PtSeTe in P3m1, sheet, 3 layers by LDA (remark: doubtful) → E_vac − EF 5.46 eV
Ga2Tl2Se2TeS in Fmm2 by PET-OMAD-S (machine-learned potential) → highest Γ-point phonon frequency of the simulation cell 321.9 cm^-1
TiN, neutral hydrogen interstitial, 32-atom simulation cell, Ti-rich chemical potentials by LAK (remark: doubtful: it includes the strain energy of another functional's geometry) → formation energy E_f 2.58 eV
B11 TiAg in P4/nmm, (110) surface, 4.1 Å film by PBEsol → average nearest-neighbor distance 2.724 Å, film thickness t from the outermost nuclear positions 1.989 Å, shortest interatomic distance 2.664 Å
Ti2CN in R-3m, vanadium at the titanium position, 1/14 substitution by PET-OMAD-S (machine-learned potential) → substitution energy E_sub 1.24 eV
GeSb2Te4 in R3m, free-standing 2D crystal, layer count 1 by rev-vdW-DF2 (remark: doubtful) → E_vac − E_CBM 4.38 eV
PbCdPd4La2(10-10) surface in P-3m1, 4.0 Å slab by revPBE → DOS near EF (about ±0.2 eV) 0.711 states/eV per atom
WNbSi4 in P-1 by r2SCAN → lattice parameter a 3.240 Å, b-axis lattice constant 4.602 Å, unit-cell parameter c 6.493 Å, calculated density 7.693 g/cm3, average nearest-neighbor distance 2.635 Å, mean Nb–neighbor distance (10 nearest neighbors) 2.666 Å
NbTi2CN2(010) surface in Imm2, 6.4 Å slab by r2SCAN → γ_surf 1.56 J/m²
NiCo2Si6(001) surface in Immm, 11.2 Å slab by PBE → theoretical band gap 0.00 eV
bcc Fe(111) surface, 5.7 Å slab by MEAM (force field) → γ_surf 2.53 J/m²; vs experiment: Fe (Im-3m): mean surface energy 2.1 J/m² (generally measured just below the melting point)
fcc Mg, neutral oxygen interstitial, 27-atom supercell, referenced to the pure elements by MACE-MPA-0 (machine-learned potential) → formation energy E_f -4.34 eV
AlGa2ScO6 in R3, tin at the aluminum position, 1/4 substitution by SevenNet-0 (machine-learned potential) → substitution energy E_sub 4.58 eV
GaInO3 in Cm, neutral gallium on the indium site (6-fold site), 30-atom supercell, referenced to the pure elements by MACE-MPA-0+D3(BJ) (machine-learned potential) → formation energy E_f -0.73 eV
Sn3Si2C4Ge in P1 by r2SCAN (remark: doubtful: it includes the strain energy of another functional's geometry) → E_f 0.44 eV atom⁻¹
MnP-type PdSi(100) surface, 8.4 Å slab by r2SCAN → E_vac − EF 4.88 eV